DFT results

When a (11$\bar{2}$0)-oriented InGa$_{4}$NAs$_{4}$ surface [R3m, rhombohedral] (d$_{slab}$ = 5.9 Å) is calculated with HISS, the ionization potential is 5.83 eV.
We ran HISS+SOC on the (11-20) surface of CaLa2ZrO6 [R-3] (8.9 Å film) and found that its ionization potential is 6.66 eV.
When a (11$\bar{2}$0)-oriented Mg$_{2}$NiO$_{3}$ surface [P$\bar{3}$m1, trigonal] (d$_{slab}$ = 4.5 Å) is calculated with DFT (r2SCAN), the ionization potential is 3.22 eV.
We ran DFT-PBEsol on the (11-20) surface of ScInSe2 [R3m] (3.8 Å film) and found that its ionization potential is 5.36 eV.